Computed values

Formula  Symmetry  Method  Formation enthalpy [eV per atom]
Y$_{10}$FeNiTe$_{8}$  P4/m  DFT-r2SCAN  -1.25
digallium pentatelluride  I4/m  DFT-PBEsol  -0.22
WInO$_{4}$  P-3m1  DFT-HSE06  -1.86
Ta3S4  P63/m  PET-OMat-S (machine-learned potential)  -1.02